DFT results

Q: What does r2SCAN give for Pd7AgP2 in I4/mmm?
A: The average QTAIM atomic volume of Pd is 16.0 Å³, the average QTAIM atomic volume of Ag is 15.5 Å³ and the average QTAIM atomic volume of P is 12.6 Å³.

Q: What does r2SCAN give for Y2AuSn in Amm2?
A: The product of resistivity and electron mean free path along the least favourable axis is 54.3 ×10⁻¹⁶ Ω m².

Task: estimate the r2SCAN result for BaAuZn2 in Cmcm.
Answer: product of resistivity and electron mean free path along the least favourable axis 32.7 ×10⁻¹⁶ Ω m²

Q: What does r2SCAN give for Zr2Pd2Ga3 in C2/m?
A: The ωp is 3.60 eV, the RMS Fermi velocity is 4.80 ×10⁵ m/s, the product of electrical resistivity ρ and carrier mean free path λ is 19.1 ×10⁻¹⁶ Ω m², the ωp,min is 2.92 eV, the maximum plasma energy ħω_p is 4.16 eV and the ρλ product along the best axis is 14.5 ×10⁻¹⁶ Ω m².

Q: What does r2SCAN give for Al3CoMg3Si2 in No. 189?
A: The main component Vzz of the EFG tensor at Si is 2.26 ×10²¹ V/m² and the quadrupole asymmetry parameter for silicon is 0.00.

Task: estimate the r2SCAN result for RhYF7 in No. 14.
Answer: highest spin moment in any atom-centred sphere 0.56 μ_B and energy difference E_non-AM − EAM between the most stable non-altermagnetic and altermagnetic orders -3.4 meV per magnetic atom

Q: What does r2SCAN give for TaAm2ScO6 in No. 14?
A: The net magnetic moment μ is 0.00 μB per atom.

Task: estimate the r2SCAN+U result for MnIn3O6 in R-3.
Answer: band-gap shift per unit pressure -5.1 meV/GPa, theoretical change in band gap per unit volumetric strain 0.84 eV, d(log moment)/d(log volume) 0.20 and hydrostatic bulk modulus 166 GPa

Q: What does r2SCAN + spin-orbit coupling give for Rb4InBr5 in I4?
A: The spin splitting of the valence band is 0.00 meV, the conduction-band spin splitting Δc is 9 meV and the spin-splitting coefficient αCB is 0.05 eV Å.

Q: What does r2SCAN+rVV10 give for CaLi2At4 in No. 12?
A: The me* (DOS) is 0.42 m_e, the conduction-band effective DOS at room temperature is 6.7e+18 cm^-3, the energy separation to the next conduction band is 0.22 eV, the effective mass (holes) is 1.3 m_e, the hole density-of-states effective mass is 1.5 m_e and the effective DOS Nv (T = 300 K) is 4.8e+19 cm^-3.

Task: estimate the r2SCAN+U result for MoInTl2F6 in No. 59.
Answer: hull distance 51 meV/atom, ρ 5.95 g cm⁻³ and heat of formation with spin-orbit effects included -2.222 eV atom⁻¹

Q: What does r2SCAN+rVV10 give for Tb5C2Br9 in No. 14 (remark: 4f levels left out)?
A: The theoretical band gap is 0.83 eV.